La3ZrN4 [C2/c]
functional: r²SCAN
density: 7.08 g/cm³
energy above competing phases: 20 meV/atom
cohesive energy: 6.20 eV/atom
states at Fermi level: 0.20 per eV per atom

Mg2FeScMo2O8 [Pmma]
functional: HSE06
theoretical least direct gap: 1.70 eV
density: 4.95 g/cm³

Ca3TiOS4 [P-1]
functional: r²SCAN
volume: 20.4 Å³/atom

AgPtAuO2 [P3m1]
functional: r²SCAN
magnetic moment: 0.00 μB/atom

K2CuMn2(SeH)Se3 [Aem2]
functional: r²SCAN
volume: 23.4 Å³/atom

CaCoSi [P4/nmm], double counting: fixed, bands: r2scan, kelvin: 600
functional: r²SCAN+DMFT at 600 K with a fixed double counting
magnetic ions' share of the states at the poorer edge of the gap by DMFT, taken as 0 if there is no gap or a wide band sets it: 0.00 %

GaGeSi2N5 [Cm]
functional: r²SCAN
theoretical band gap: 2.84 eV

ZnMn2(PO4)2·H2O [P2_1/c]
functional: r²SCAN+U
magnetic moment: 0.00 μB/atom

Y3Cu4 [R-3]
functional: r²SCAN
bulk modulus: 78 GPa

Cs2Au2Hg [I4/mmm], (112) face
functional: r²SCAN
surface energy: 0.07 J/m2

Ca2LuY2Co5C5 [P-4m2]
functional: r²SCAN
shear modulus: 60 GPa
Young's modulus: 154 GPa

Zn2FeScO5 [P6_3mc]
functional: r²SCAN+U
volume: 11.6 Å³/atom

Fe2Al5Ge3 [Pmma]
functional: r²SCAN
largest atomic moment: 1.07 μB
magnetisation: 0.00 T
size of the spin polarisation at Fermi level: 8 %
lead of parallel spins over the best other order: -517 meV per magnetic atom

Zr4PtGa3 [Amm2], (001) surface
functional: r²SCAN
surface energy: 1.53 J/m2

PtIrBr7 [Cmc21], no spin
functional: r²SCAN+rVV10
formation energy: -0.34 eV/atom

Rb2KI2 [P3m1]
functional: rev-vdW-DF2
magnetic moment: 0.00 μB/atom

La3Si3Sb [Cmcm]
functional: r²SCAN
formation energy: -0.92 eV/atom

WCr2Be4B4 [I4/mmm], no spin
functional: r²SCAN
formation energy: -0.19 eV/atom

WO2I2 [I4/m], (310) face
functional: r²SCAN+D4
surface energy: 0.07 J/m2

ZrNiCu2 [P4/mmm]
functional: r²SCAN
formation energy: 0.01 eV/atom

AgInO(AsO4) [P-1]
functional: r²SCAN+rVV10
volume: 13.6 Å³/atom

NiIrSbO6 [P42nm]
functional: r²SCAN+U
largest atomic moment: 1.67 μB
magnetisation: 0.00 T
lead of parallel spins over the best other order: -55 meV per magnetic atom

Cr2GaN [P6_3/mmc], double counting: fixed, bands: pbesol, kelvin: 600
functional: PBEsol+DMFT at 600 K with no U on the anions and a fixed double counting, paramagnetic
paramagnet's gap by DMFT: 0.0 eV
mass enhancement by DMFT: 4.25
electronic heat capacity coefficient γ by DMFT, per formula unit: 55.7 mJ/(mol K²)
paramagnet's largest lasting local moment along one axis by DMFT: 1.85 μB
largest instantaneous local moment along one axis by DMFT: 2.62 μB

monoclinic Sr2FeWO6
functional: r²SCAN+U
energy to give off O2: 6.56 eV per molecule
mass that the first step gives off as O2: 3.1 %

SbPO4 [P4/nmm]
functional: diffusion Monte Carlo on cohesion (with LDA's fixed nodes)
cohesive energy by diffusion Monte Carlo: 4.76 eV per atom

Fe3Co4Ge [P4/mmm]
functional: r²SCAN
bulk modulus: 200 GPa

Ni2Pd2Pt [R-3m]
functional: r²SCAN
formation energy: -0.05 eV/atom

ZnBe2Si3N6 [C222]
functional: a fit to the RPA's screening (on r²SCAN's bands)
inverse range of the screening: 1.48 Å⁻¹

Fe2GeO5 [P2/m], (001) face
functional: r²SCAN
remark: may be polar
surface energy: 0.58 J/m2

AlGeSiTe [P-3m1]
functional: r²SCAN+rVV10
bulk modulus: 39 GPa

Sc2SiSe5 [P-1]
functional: r²SCAN+rVV10
volume: 24.0 Å³/atom

ScAlP [Immm]
functional: r²SCAN+rVV10
volume: 17.9 Å³/atom